First-principles data

Compound, Space group, Case, Method, Remark, Result
rhombohedral Zr2V3Al, R-3m, -, r²SCAN+SOC, -, DOS within ~0.4 eV of EF 1.483 states/eV per atom
tetragonal PdAu9Ag2, P4/mmm, -, HSEsol, -, DOS within ~0.4 eV of EF 0.243 states/eV per atom
tetragonal nickel rhodite, I4_1/amd, "Br atom occupying an O lattice site (BrO), 1-in-16 replacement", r²SCAN, -, DOS within ~0.4 eV of EF 0.093 states/eV per atom; spin polarisation in the vicinity of the Fermi level -75.81 %; total spin moment per cell 7 μ_B; highest spin moment of any atom 1.579 μ_B
Y4Pd3Cu, Pmm2, "neutral Y vacancy (next to 2 Cu and 5 Pd), 32-atom cell", r²SCAN+SOC, -, DOS within ~0.4 eV of EF 0.660 states/eV per atom
hexagonal NbAu2, P6/mmm, "Sn atom occupying an Au lattice site (SnAu), 1-in-18 replacement", r²SCAN+rVV10, -, DOS within ~0.4 eV of EF 0.549 states/eV per atom
trigonal ZrIrP, P31m, -, GGA-PBEsol, -, DOS within ~0.4 eV of EF 0.556 states/eV per atom
tetragonal ScZr2Al, P4/mmm, "Hf atom occupying a Zr lattice site (HfZr), 25% Hf doping", GGA-PBEsol, -, DOS within ~0.4 eV of EF 0.925 states/eV per atom
cubic Cu4ZnSn, F-43m, "Ga atom occupying a Sn lattice site (GaSn), 1-in-4 replacement", r²SCAN, -, DOS within ~0.4 eV of EF 0.310 states/eV per atom
famatinite-type Cu3AsSe4, -, "Cd atom occupying a Cu lattice site (CdCu) (site 1 of 2), 16.7% Cd doping", r²SCAN, "doubtful: the average over energy may be far from the value at the Fermi level itself, and can even change the other way", DOS within ~0.4 eV of EF 0.331 states/eV per atom
tetragonal Ta2Co, I4/mcm, "Fe atom occupying a Co lattice site (FeCo), 1-in-8 replacement", r²SCAN, -, DOS within ~0.4 eV of EF 0.900 states/eV per atom
tetragonal TaRh5Ga4, P4/mmm, -, HSE06, -, DOS within ~0.4 eV of EF 0.246 states/eV per atom
A15 V3Ir, -, -, r²SCAN, -, DOS within ~0.4 eV of EF 0.735 states/eV per atom
Y3GaO, Cmcm, -, r²SCAN+rVV10, -, DOS within ~0.4 eV of EF 0.671 states/eV per atom
rhombohedral LaAu4ZnAl2, R-3m, -, GGA-PBEsol, -, DOS within ~0.4 eV of EF 0.394 states/eV per atom
monoclinic Ta5Nb2MoC8, C2/m, "neutral interstitial B atom (B_i), 32-atom supercell", GGA-PBEsol, -, DOS within ~0.4 eV of EF 0.298 states/eV per atom
monoclinic Mg2Au4Sn, C2/m, "Ag atom occupying an Au lattice site (AgAu) (next to 8 Au and 6 Mg), 1-in-24 replacement", vdW-DF2, doubtful, DOS within ~0.4 eV of EF 0.303 states/eV per atom